{"formula": "Cr-Ni compound CrNi₅", "sg": "P6̄2m", "case": "(101̄0) facet, d_slab = 11.0 Å", "xc": "r2SCAN meta-GGA", "density of states within about 0.2 eV of the Fermi level [states/eV per atom]": 0.918, "spin polarisation near the Fermi level [%]": -30.31, "largest spin moment on one atom [μB]": 2.716}
{"formula": "Ti₂Ge (titanium germanide)", "sg": "I4/mmm", "case": "(001) facet, d_slab = 14.3 Å", "xc": "LDA (VWN)", "density of states within about 0.2 eV of the Fermi level [states/eV per atom]": 1.203}
{"formula": "SrPtSb (strontium platinum antimonide)", "sg": "P6̄m2", "case": "(112̄0) facet, d_slab = 9.0 Å", "xc": "r2SCAN meta-GGA", "density of states within about 0.2 eV of the Fermi level [states/eV per atom]": 0.672}
{"formula": "Au-Pd-In-Sn compound AuPd₂InSn₂", "sg": "P3̄m1", "xc": "optB88-vdW", "density of states within about 0.2 eV of the Fermi level [states/eV per atom]": 0.397}
{"formula": "V-Rh compound VRh₈", "case": "(100)-oriented film, film thickness ~8 Å, {110}-oriented with respect to the parent cubic axes, Co in place of the outermost Rh", "xc": "BEEF-vdW", "remark": "doubtful", "density of states within about 0.2 eV of the Fermi level [states/eV per atom]": 1.428, "spin polarisation near the Fermi level [%]": -36.59, "largest spin moment on one atom [μB]": 1.939}
{"formula": "HfNbCoSi₂ (hafnium niobium cobalt silicide)", "sg": "C2/m", "case": "(010) facet, d_slab = 7.6 Å", "xc": "r2SCAN meta-GGA", "density of states within about 0.2 eV of the Fermi level [states/eV per atom]": 0.711}
{"formula": "Hf-Pd-Cu compound Hf₂PdCu₂", "sg": "P4/mbm", "xc": "HISS", "density of states within about 0.2 eV of the Fermi level [states/eV per atom]": 0.545}
{"formula": "TiV", "sg": "P4/nmm", "case": "(001) surface, 12.9 Å film", "xc": "r²SCAN+D3(BJ)", "density of states within about 0.2 eV of the Fermi level [states/eV per atom]": 1.496}
{"formula": "ScHfZn2", "sg": "Fm-3m", "xc": "DFT-LDA", "density of states within about 0.2 eV of the Fermi level [states/eV per atom]": 0.927, "mean Fermi velocity [10⁵ m/s]": 2.505}
{"formula": "Mg-Ni-In compound MgNi₂In₄", "sg": "R3̄m", "xc": "OFR2", "density of states within about 0.2 eV of the Fermi level [states/eV per atom]": 0.473}
{"formula": "In5Te2SeS2", "sg": "R-3m", "case": "(11-20) surface, 4.1 Å film", "xc": "r2SCAN meta-GGA", "remark": "doubtful", "density of states within about 0.2 eV of the Fermi level [states/eV per atom]": 0.093}
{"formula": "CaPtSi", "sg": "P21/c", "case": "(010) surface, 11.5 Å film", "xc": "MS1", "density of states within about 0.2 eV of the Fermi level [states/eV per atom]": 0.356}
{"formula": "WB₄ (tungsten boride)", "sg": "P6₃/mmc", "case": "(101̄0) facet, d_slab = 10.2 Å", "xc": "MS-PBEl", "density of states within about 0.2 eV of the Fermi level [states/eV per atom]": 0.225}
{"formula": "Nb-Rh compound NbRh", "sg": "P4/mmm", "case": "(101) facet, d_slab = 11.4 Å", "xc": "TM", "remark": "doubtful: the cells may differ in a second way, such as a distortion that only some of them made, so their differences needn't come from the stated change", "density of states within about 0.2 eV of the Fermi level [states/eV per atom]": 0.706}
{"formula": "Ti2Ni3Cu3", "sg": "R32", "xc": "HISS", "density of states within about 0.2 eV of the Fermi level [states/eV per atom]": 0.308}
{"formula": "Au-In-Sn-Bi compound AuIn₂SnBi", "sg": "P3m1", "xc": "TM", "density of states within about 0.2 eV of the Fermi level [states/eV per atom]": 0.484}
{"formula": "Mo-Ru-Ni compound Mo₂RuNi", "case": "(100)-oriented film, ~8 Å slab cut parallel to the {110} planes of the tetragonal parent structure", "xc": "DFT (PBEsol)", "density of states within about 0.2 eV of the Fermi level [states/eV per atom]": 0.902}
{"formula": "TaSn2", "sg": "P6422", "case": "(0001) surface, 9.8 Å film", "xc": "HSE06 hybrid DFT", "density of states within about 0.2 eV of the Fermi level [states/eV per atom]": 0.756}
{"formula": "La-Pd-In compound La₂Pd₆In", "sg": "P3̄m1", "xc": "HSE06 hybrid DFT", "remark": "doubtful", "density of states within about 0.2 eV of the Fermi level [states/eV per atom]": 0.281}
{"formula": "LaZn₃Si (lanthanum zinc silicide)", "sg": "I4mm", "case": "(100) facet, d_slab = 8.3 Å", "xc": "r²SCAN+SOC", "density of states within about 0.2 eV of the Fermi level [states/eV per atom]": 0.589}
{"formula": "NpPd2Si2", "sg": "I4/mmm", "case": "(100) surface, 4.0 Å film", "xc": "PBEsol+SOC", "remark": "not the ground state", "density of states within about 0.2 eV of the Fermi level [states/eV per atom]": 1.469, "largest spin moment on one atom [μB]": 3.495, "largest orbital moment on one atom, in size [μB]": 3.878}
{"formula": "SrTl3", "case": "(111) film, about 8 Å thick, with Ca for the outermost Sr", "xc": "HSEsol", "remark": "doubtful: the k-mesh, or the interpolation on it, may be too coarse", "density of states within about 0.2 eV of the Fermi level [states/eV per atom]": 0.629}
{"formula": "Ba-Mg-Au-Ag compound BaMg₂AuAg", "sg": "I4mm", "case": "(100) facet, d_slab = 6.7 Å", "xc": "HSE06 hybrid DFT", "density of states within about 0.2 eV of the Fermi level [states/eV per atom]": 0.392}
{"formula": "SrAuCuSi₂ (strontium gold copper silicide)", "sg": "I4̄m2", "case": "(100) facet, d_slab = 4.2 Å", "xc": "WC", "density of states within about 0.2 eV of the Fermi level [states/eV per atom]": 0.588}
{"formula": "Ta-Ni-Al compound TaNiAl₂", "sg": "P4/mmm", "case": "(110) facet, d_slab = 10.0 Å", "xc": "DFT-LDA", "density of states within about 0.2 eV of the Fermi level [states/eV per atom]": 0.483}
{"formula": "Cr₃N₂ (chromium nitride)", "case": "(0001)-oriented film, ca. 7 Å thick, outermost nitrogen exchanged for phosphorus", "xc": "TM", "density of states within about 0.2 eV of the Fermi level [states/eV per atom]": 1.105}
{"formula": "VNbO₄ (vanadium niobium oxide)", "sg": "C2/c", "case": "(110) facet, d_slab = 8.8 Å", "xc": "DFT (PBEsol)", "density of states within about 0.2 eV of the Fermi level [states/eV per atom]": 0.512, "spin polarisation near the Fermi level [%]": 73.22, "largest spin moment on one atom [μB]": 1.393}
{"formula": "Y-Zr-Ru compound YZr₄Ru₅", "sg": "P4/mmm", "case": "(110) facet, d_slab = 9.2 Å", "xc": "r²SCAN+SOC", "density of states within about 0.2 eV of the Fermi level [states/eV per atom]": 0.853}
{"formula": "Mn-Ga compound Mn₂Ga₃", "sg": "P4/m", "xc": "HISS", "density of states within about 0.2 eV of the Fermi level [states/eV per atom]": 0.329, "spin polarisation near the Fermi level [%]": -22.69, "largest spin moment on one atom [μB]": 4.057}
{"formula": "Pd-Ni compound Pd₄Ni", "case": "(001)-oriented film, film thickness ~9 Å, {100}-oriented with respect to the parent cubic axes, Li in place of the outermost Pd", "xc": "r2SCAN meta-GGA", "density of states within about 0.2 eV of the Fermi level [states/eV per atom]": 0.631, "spin polarisation near the Fermi level [%]": -46.16, "largest spin moment on one atom [μB]": 0.884}
{"formula": "Mo-Sn compound MoSn₅", "sg": "I4/mcm", "case": "(100) facet, d_slab = 7.1 Å", "xc": "DFT (PBEsol)", "remark": "doubtful", "density of states within about 0.2 eV of the Fermi level [states/eV per atom]": 0.551}
{"formula": "Y-Pd-Ga compound Y₂PdGa₂", "sg": "C2/m", "xc": "DFT (PBEsol)", "density of states within about 0.2 eV of the Fermi level [states/eV per atom]": 0.726, "shear modulus (Hill average) [GPa]": 36.96, "Young's modulus (Hill average) [GPa]": 97.36, "Poisson's ratio (Hill average)": 0.317, "longitudinal speed of sound in a polycrystal [km/s]": 4.519, "transverse speed of sound in a polycrystal [km/s]": 2.338}